Simulation summary

crystal	space group	functional	remark	formation energy [eV per atom]
CoAu$_3$C$_6$N$_6$	P$\bar{3}$1m	MS1	doubtful: it includes the strain energy of another functional's geometry	0.4
anti-ThCr2Si2-type La$_2$BiO$_2$	-	r2SCAN	-	-3.0
Y$_2$Ge$_2$O$_7$	C2/c	PBEsol	-	-2.7
PtCuGaAl	F-43m	vdW-DF2	doubtful: it includes the strain energy of another functional's geometry	-0.2
Pt-Ni-Cu-Ga compound Pt$_4$NiCuGa$_2$	P4/mmm	PBEsol	-	-0.4
In4Bi	C2/m	PET-OMAD-S (machine-learned potential)	-	0.0
CuSbS	Pmn21	MACE-MPA-0 (machine-learned potential)	-	-0.1
ordered RbKZnSn$_{0.5}$Si$_{0.5}$	Amm2	PBEsol	-	-0.1
Cd2LuPt	Cmcm	HSE06	doubtful: it includes the strain energy of another functional's geometry	-0.7
Zr$_2$MnIr$_2$NiAl$_2$	P$\bar{4}$m2	r2SCAN	-	-0.7
Mg-Ag-Ga compound Mg$_6$AgGa$_2$	P$\bar{6}$2m	MS2	doubtful: it includes the strain energy of another functional's geometry	-0.1
PbCdSe$_2$ (lead cadmium selenide)	P4/mmm	HSE06	doubtful: it includes the strain energy of another functional's geometry	-0.2
Pt$_6$Te$_5$S	R32	LDA	-	-0.2
Ir-Pt-Al compound Ir$_2$PtAl$_3$	P4/mmm	mBEEF	-	-1.1
Mg4Sn3Se5Te2	R3m	r2SCAN	-	-0.9
Sr$_2$Bi$_2$Se$_7$ (strontium bismuth selenide)	Imma	MS0	doubtful: it includes the strain energy of another functional's geometry	-0.8
Zn2TeSO8	P-4m2	PBEsol	-	-1.2
Ta-Mn-Ga compound TaMn$_2$Ga	P4/mmm	SCAN	-	-0.2
MgCoGe (magnesium cobalt germanide)	P4/nmm	PBEsol	-	-0.3
ordered Cd$_{0.4}$Zn$_{0.6}$S$_{0.4}$Se$_{0.6}$	Imm2	PET-OMat-S (machine-learned potential)	-	-0.7
In2Al2NAs3	Cmmm	PBEsol+D3	doubtful: it includes the strain energy of another functional's geometry	0.1
In$_4$Ga$_2$Se$_5$S	P3m1	r²SCAN+D3(BJ)	-	-0.7
BaNi$_2$Si (barium nickel silicide)	Pmmn	WC	doubtful: it includes the strain energy of another functional's geometry	-0.5
Pd-Co-Sn compound PdCoSn	P4/nmm	r2SCAN	doubtful	-0.1
CdHgSSe	Ima2	PET-OMat-S (machine-learned potential)	-	-0.4
YSc$_2$InP (yttrium scandium indium phosphide)	P4/mmm	SevenNet-0 (machine-learned potential)	-	-0.7
Ba$_3$PSb	Pmmn	HSE06	-	-1.2
Li$_2$HgSnS$_2$Te$_2$	P1	PBEsol	-	-0.5
Cd$_3$Sn$_2$SSe$_4$	R3m	PBEsol	-	-0.4
Ti$_2$IrPtNi$_2$Zn$_2$	P$\bar{4}$m2	r2SCAN	-	-0.6
BaSiP$_2$O$_8$	C2/m	LDA	doubtful: it includes the strain energy of another functional's geometry	-2.9
K$_3$MoO$_4$ (potassium molybdenum oxide)	I$\bar{4}$3m	PBEsol	-	-1.8